Calculations on Zn5S3SeTe [R3m] with HSE06 yield a ΔHf of -0.84 eV atom⁻¹.
Calculations on Mn2FeIn [F-43m] with r²SCAN (remark: not the ground state; doubtful) yield a volume per atom of 15.7 Å³/atom.